DFT results

tungstenite (WS2) [P6_3/mmc, hexagonal], Ga_W, at the chemical-potential limit giving the lowest formation energy, Δμ(Ga) = -2.04 eV, Δμ(W) = -2.74 eV (elemental references) | r²SCAN+rVV10 with HSE06 band edges (remark: not checked against measurements) | formation energy with Fermi level at valence band top (charge +1): 4.23 eV | formation energy with Fermi level at valence band top (charge -2): 5.40 eV | formation energy with Fermi level at valence band top (charge -3): 7.00 eV
GaAl7N8 [Cm], As on N's site, an ordered alloy, on the 2a site with 3 Al + 1 Ga neighbours at a mean 1.91 Å, in the growth that favours it most, with chemical potentials relative to the elements of -0.9 eV for As and -1.3 eV for N | r²SCAN with HSE06 band edges (remark: an unsure finite-size correction; not checked against measurements) | formation energy with Fermi level at valence band top (charge +6): 2.53 eV | formation energy with Fermi level at valence band top (charge +3): 3.23 eV
MgO, B_O, at the chemical-potential limit giving the lowest formation energy, Δμ(B) = -0.27 eV, Δμ(O) = -5.95 eV (elemental references) | r²SCAN with HSE06 band edges (remark: not checked against measurements) | formation energy with Fermi level at valence band top (charge +1): 2.78 eV | formation energy with Fermi level at valence band top (charge 0): 5.40 eV | formation energy with Fermi level at valence band top (charge -1): 10.43 eV | formation energy with Fermi level at valence band top (charge -2): 16.48 eV
sinoite (Si2ON2), Ti_i, dopant-favourable growth limit, μ_Ti − μ_Ti(elemental) = -1.62 eV | r²SCAN with HSE06 band edges (remark: a lower state may be missing; the guest may have taken a host atom's site; not checked against measurements) | formation energy with Fermi level at valence band top (charge -2): 15.78 eV
Si2CN4 [Aea2], interstitial As, with the pure elements as reservoirs | HSE06 hybrid DFT (remark: a lower state may be missing; not checked against measurements) | formation energy with Fermi level at valence band top (charge -1): 6.86 eV | formation energy with Fermi level at valence band top (charge -2): 11.27 eV | formation energy with Fermi level at valence band top (charge -3): 16.30 eV
2H-MoSe2, Ga_Mo, at the chemical-potential limit giving the lowest formation energy, Δμ(Ga) = -1.74 eV, Δμ(Mo) = -2.27 eV (elemental references) | r²SCAN+rVV10 with HSE06 band edges (remark: not checked against measurements) | formation energy with Fermi level at valence band top (charge +1): 3.70 eV | formation energy with Fermi level at valence band top (charge 0): 3.38 eV | formation energy with Fermi level at valence band top (charge -1): 3.91 eV | formation energy with Fermi level at valence band top (charge -2): 4.89 eV | formation energy with Fermi level at valence band top (charge -3): 6.24 eV | formation energy with Fermi level in mid gap: 3.22 eV
InAl7N8 [Cm, monoclinic], Fe_i, ordered alloy, Δμ_Fe = -0.05 eV relative to the elemental phase | r²SCAN with HSE06 band edges (remark: a lower state may be missing; an unsure finite-size correction; not checked against measurements) | formation energy with Fermi level at valence band top (charge +4): 0.20 eV | formation energy with Fermi level at valence band top (charge +3): -0.41 eV
HfZrO4 [P-1, triclinic], Cu_Zr, alloy with ordered site occupancies, growth conditions best suited to forming the defect, μ_Cu − μ_Cu(elemental) = -0.47 eV, μ_Zr − μ_Zr(elemental) = -9.04 eV | r²SCAN with HSE06 band edges (remark: not checked against measurements) | formation energy with Fermi level at valence band top (charge +3): 1.94 eV | formation energy with Fermi level at valence band top (charge +2): 2.28 eV | formation energy with Fermi level at valence band top (charge +1): 2.93 eV | formation energy with Fermi level at valence band top (charge 0): 3.79 eV | formation energy with Fermi level at valence band top (charge -1): 4.57 eV | formation energy with Fermi level at valence band top (charge -2): 6.46 eV
monoclinic As2Se3 [P2_1/c, monoclinic], C_As, at the 4e position coordinated by 3 Se atoms, mean bond length 2.42 Å, optimal growth conditions for incorporation, with C and As chemical potentials of 0 and -0.34 eV referenced to the pure elements | r²SCAN+rVV10 with HSE06 band edges (remark: not checked against measurements) | formation energy with Fermi level at valence band top (charge +1): 2.26 eV | formation energy with Fermi level at valence band top (charge 0): 2.82 eV | formation energy with Fermi level at valence band top (charge -1): 4.22 eV | formation energy with Fermi level in mid gap: 2.82 eV
alpha-Si3N4, Mn_Si, 6c Wyckoff site, 4-fold coordinated by nitrogen at 1.74 Å on average, optimal growth conditions for incorporation, manganese and silicon chemical potentials of -0.66 and -1.6 eV relative to the pure elements | r²SCAN with HSE06 band edges (remark: an unsure finite-size correction; not checked against measurements) | formation energy with Fermi level at valence band top (charge -3): 15.47 eV
3C-SiC [F-43m, cubic], Ba_Si, at the chemical-potential limit giving the lowest formation energy, Δμ(Ba) = -0.53 eV, Δμ(Si) = -0.52 eV (elemental references) | r²SCAN with HSE06 band edges (remark: not converged with the cell's size; not checked against measurements) | formation energy with Fermi level at valence band top (charge +2): 7.14 eV | formation energy with Fermi level at valence band top (charge +1): 8.13 eV | formation energy with Fermi level at valence band top (charge 0): 9.59 eV | formation energy with Fermi level at valence band top (charge -1): 11.49 eV | formation energy with Fermi level at valence band top (charge -2): 14.09 eV | formation energy with Fermi level in mid gap: 9.24 eV
anosovite-type Ta3N5, Co_i, dopant-favourable growth limit, μ_Co − μ_Co(elemental) = 0 eV | r²SCAN with HSE06 band edges (remark: a lower state may be missing; not checked against measurements) | formation energy with Fermi level at valence band top (charge +4): -2.60 eV | formation energy with Fermi level at valence band top (charge +3): -2.42 eV | formation energy with Fermi level at valence band top (charge +2): -2.00 eV | formation energy with Fermi level at valence band top (charge +1): -0.91 eV | formation energy with Fermi level at valence band top (charge 0): 1.25 eV | formation energy with Fermi level at valence band top (charge -1): 3.75 eV
wurtzite GaN [P63mc], Re on Ga's site, with the pure elements as reservoirs | HSE06 hybrid DFT (remark: a hybrid suits this metal reservoir poorly; not checked against measurements) | formation energy with Fermi level at valence band top (charge 0): 5.12 eV
α-Al2O3, Be_Al, at the chemical-potential limit giving the lowest formation energy, Δμ(Be) = -4.98 eV, Δμ(Al) = -6.62 eV (elemental references) | r²SCAN with HSE06 band edges (remark: not checked against measurements) | formation energy with Fermi level at valence band top (charge +3): 1.92 eV | formation energy with Fermi level at valence band top (charge +1): 2.37 eV | formation energy with Fermi level at valence band top (charge -1): 4.33 eV | formation energy with Fermi level in mid gap: 0.27 eV
ferroelectric LiNbO3 [R3c, rhombohedral], Cr_Li, at the chemical-potential limit giving the lowest formation energy, Δμ(Cr) = -0.8 eV, Δμ(Li) = -2 eV (elemental references) | r²SCAN with HSE06 band edges (remark: an unsure finite-size correction; not checked against measurements) | formation energy with Fermi level at valence band top (charge +5): -12.32 eV
o-HfO2 [Pca2_1, orthorhombic], H_i, dopant-favourable growth limit, μ_H − μ_H(elemental) = -0.71 eV | r²SCAN with HSE06 band edges (remark: a lower state may be missing; not checked against measurements) | formation energy with Fermi level at valence band top (charge +1): -1.80 eV | formation energy with Fermi level at valence band top (charge -1): 6.02 eV | formation energy with Fermi level in mid gap: 1.24 eV
ZnInGaO4 [R3m, rhombohedral], Ta_Ga, at the chemical-potential limit giving the lowest formation energy, Δμ(Ta) = -3.48 eV, Δμ(Ga) = -0.8 eV (elemental references) | r²SCAN with HSE06 band edges + a hydrogenic model with r²SCAN's band mass (remark: not checked against measurements) | formation energy with Fermi level at valence band top (charge +1): -1.29 eV | formation energy with Fermi level at valence band top (charge 0): 1.71 eV
tetragonal perovskite BaTiO3, Sb_Ba, at the chemical-potential limit giving the lowest formation energy, Δμ(Sb) = 0 eV, Δμ(Ba) = -4.52 eV (elemental references) | r²SCAN with HSE06 band edges (remark: the perfect host is probably unstable at 0 K; not checked against measurements) | formation energy with Fermi level at valence band top (charge +3): -3.58 eV | formation energy with Fermi level at valence band top (charge +1): -2.24 eV | formation energy with Fermi level in mid gap: -0.58 eV
B-Ta2O5 [C2/c, monoclinic], Cd_Ta, at the chemical-potential limit giving the lowest formation energy, Δμ(Cd) = -2.02 eV, Δμ(Ta) = -8.07 eV (elemental references) | r²SCAN with HSE06 band edges (remark: not checked against measurements) | formation energy with Fermi level at valence band top (charge +3): 2.51 eV | formation energy with Fermi level at valence band top (charge +2): 3.27 eV | formation energy with Fermi level at valence band top (charge +1): 4.10 eV | formation energy with Fermi level at valence band top (charge 0): 5.78 eV | formation energy with Fermi level at valence band top (charge -1): 7.39 eV | formation energy with Fermi level at valence band top (charge -3): 9.84 eV
ZnO, Ru_i, dopant-favourable growth limit, μ_Ru − μ_Ru(elemental) = 0 eV | r²SCAN with HSE06 band edges (remark: a lower state may be missing; an unsure finite-size correction; not checked against measurements) | formation energy with Fermi level at valence band top (charge +3): 0.23 eV
2H-WSe2, Ta_i, dopant-favourable growth limit, μ_Ta − μ_Ta(elemental) = -0.97 eV | r²SCAN+rVV10 with HSE06 band edges (remark: a lower state may be missing; the defect may not keep this charge in a larger cell; an unsure finite-size correction; not checked against measurements) | formation energy with Fermi level at valence band top (charge +4): 4.88 eV
fluorite CaF2, O_i, dopant-favourable growth limit, μ_O − μ_O(elemental) = -1.1 eV | r²SCAN with HSE06 band edges (remark: a lower state may be missing; not checked against measurements) | formation energy with Fermi level at valence band top (charge +2): 2.38 eV | formation energy with Fermi level at valence band top (charge +1): 2.84 eV | formation energy with Fermi level at valence band top (charge 0): 4.37 eV
Al7BN8 [Cm, monoclinic], Mg_Al, ordered alloy, 4-fold N-coordinated 4b site, mean host bond length 1.90 Å, optimal growth conditions for incorporation on this site, μ(Mg) = -0.85 eV and μ(Al) = -2.23 eV with respect to the elements | r²SCAN with HSE06 band edges (remark: the host itself is unstable; the chemical potentials are unsure; not checked against measurements) | formation energy with Fermi level at valence band top (charge +2): -0.36 eV | formation energy with Fermi level at valence band top (charge +1): 0.76 eV
rhombohedral YOF [R-3m], interstitial Si, in the growth that favours it most, with chemical potentials relative to the elements of 0 eV for Si | r²SCAN with HSE06 band edges (remark: a lower state may be missing; an unsure finite-size correction; not checked against measurements) | formation energy with Fermi level at valence band top (charge +3): -5.32 eV